DFT results

## MnSc2O4 [Fd-3m]
r²SCAN+U, Reuss's bound at 300 K results
r2SCAN+U Reuss bulk modulus BR at 300 K: 152.3 GPa

## Mn5O8 [C2/m]
r²SCAN+U, Reuss's bound at 300 K results
r2SCAN+U Reuss bulk modulus BR at 300 K: 146.4 GPa